Calculated properties

When Zr3WMo2N6 [P3m1, #156] is calculated with DFT-PBEsol, the DOS within ~0.4 eV of EF is 0.444 states/eV per atom. We ran r²SCAN+D4 on Bi2OSBr2 [P-4m2, #115] and found that its formation enthalpy is -0.85 eV atom⁻¹. We ran DFT-PBEsol on NiPd2In [F-43m, #216] (at 2 GPa) and found that its DOS within ~0.2 eV of EF is 0.519 states/eV per atom and its mean Fermi speed is 5.150 10⁵ m/s. When Ti4Co7Si6 [Im-3m] (on the lattice of Ti4Co7Ge6) is calculated with AM05, the DOS within ~0.4 eV of EF is 0.519 states/eV per atom. When LaLuSc2O6 [P-3m1, #164] is calculated with DFT-PBEsol, the theoretical Eg (direct) is 3.058 eV. We ran rSCAN on Sr2CuO4 [I4/mmm, #139] (remark: doubtful) and found that its DOS within ~0.2 eV of EF is 0.260 states/eV per atom. We ran CHGNet 0.3.0 (machine-learned potential) on scandium oxide [R3m, #160] (-1.2% uniaxial strain along [11-20]) and found that its total energy per atom referenced to zero strain is 0.702 meV atom⁻¹ and its longitudinal stress in uniaxial tension (+) or compression (−) is -1.523 GPa. When HfCoNiSi2 [P4/nmm, #129] is calculated with LDA (VWN), the DOS within ~0.4 eV of EF is 0.561 states/eV per atom.